Simulation summary

1. Ca3AsP2 in P-62m, Ca_As^{×} center, 36-atom cell, from the pure elements: HSE06 (remark: doubtful: it includes the strain energy of another functional's geometry) energy of formation 4.8 eV
2. PtTe in P4_2/mmc, (101)-oriented surface, 10.2 Å film: mBEEF (remark: doubtful: it includes the strain energy of another functional's geometry) E_surf 0.6 J/m²
3. ZrScN2 in P4/mmm: PBEsol (remark: doubtful) density of states within about 0.4 eV of the Fermi energy 0.229 states/eV per atom
4. K₂LaO₆Ru in #225, Rb-on-K substitution, sublattice concentration 1/6: r2SCAN unit cell dimension a 8.499 Å, ⟨d_NN⟩ (dopant site, 12-fold coordination) 3.027 Å, ΔV_atom/V_atom 0.398 %
5. AlAgSiO4 in I-4, Ga_Si center, 1 in 5: TM total magnetization of the cell 1 Bohr magnetons, maximum spin magnetic moment on a single atom 0.115 Bohr magnetons
6. AlPtLaSi2 in I4mm: PET-OMAD-S (machine-learned potential) formation energy per atom -0.8 eV atom⁻¹
7. Ga3Hg2Ba in P6/mmm: PET-MAD-S 1.6 (machine-learned potential) G_H 12.77 GPa, VRH Young's modulus 34.86 GPa, elastic stiffness constant C11 65.00 GPa, elastic stiffness constant C12 30.09 GPa, elastic stiffness constant C13 35.41 GPa, elastic stiffness constant C33 56.64 GPa
8. CrCoMgS4 in Imma: r2SCAN maximum spin magnetic moment on a single atom 2.853 Bohr magnetons